First-principles data

rev-vdW-DF2 predicts that SiO* dissociation to O* and Si* on the Ir(211) surface (remark: not checked against measurements) has a reaction energy E_rxn, non-interacting separate adsorbates of 0.00 eV.